Calculated properties

1. am-InGaZnO₄, O atom (bonded to 1 In and 2 Zn at 1.89 to 2.11 Å), quenched sample no. 4, free of defects: LAK on r2SCAN geometries (remark: such values missed their lab check; a learned potential made the glass) NQCC C_Q for ¹⁷O 4.41 MHz